Rb2SeBr4 [I4/mmm, no. 139] | PBEsol | bulk modulus 10 GPa
GaCdAsSe [R3m, no. 160] | PET-OMat-S+D3(BJ) (machine-learned potential) | bulk modulus 56 GPa
Al4RuTi [Amm2, no. 38] | SevenNet-l3i5 (machine-learned potential) | bulk modulus 116 GPa
In3Hg2CdSb3Se3 [Cm, no. 8] | PBEsol | bulk modulus 44 GPa
Ba2ZnCuAl6 [R-3m] | PBEsol | bulk modulus 52 GPa
CsRbK2ZnAs2 [R3m] | MACE-MPA-0 (machine-learned potential) | bulk modulus 12 GPa
Cs3KGaI5 [P1] | r2SCAN | bulk modulus 8 GPa
BiBa2I [R-3m, no. 166] | r2SCAN | bulk modulus 21 GPa